At the DFT (r2SCAN) level, Cd₂MnS₃ (space group Cm, #8) shows an energy above hull of 13 meV/atom, a cohesive energy of 3.27 eV/atom and a density of 4.32 g/cm³.

According to DFT (r2SCAN), Ba3Sc2HfO9 (space group P-3m1) has a plasma frequency of 1.76 eV, a rms Fermi velocity of 1.88 ×10⁵ m/s, a resistivity times mean free path of 31.6 ×10⁻¹⁶ Ω m², a lowest plasma frequency of 1.38 eV, a highest plasma frequency of 1.92 eV and a resistivity times mean free path along best axis of 27.1 ×10⁻¹⁶ Ω m².

According to r2SCAN shifted to the HSE06 gap, MgZnS2 (space group R3m) has an onset of direct absorption at 1 per μm of 3.67 eV, a theoretical onset above band gap of 0.03 eV, an onset of direct absorption at 10 per μm of 4.58 eV, a direct absorption at 589 nm of 0.00 per μm and an efficiency of an ideal solar cell 0.5 μm thick by direct absorption of 0.6 %.

According to DFT (r2SCAN), Ca₃ReO₆ (space group P2₁/c, #14) has a field gradient Vzz (Re) of 15.9 ×10²¹ V/m², a field gradient's asymmetry (Re) of 0.59, a quadrupole coupling size (Re) of 746 MHz and a highest NQR line (Re) of 211 MHz.